## Mg<sub>3</sub>ZnN<sub>2</sub>O in P4/mmm, #123
PBEsol results
remark: doubtful
harmonic average of the effective mass of holes over crystal directions: 1.167 m₀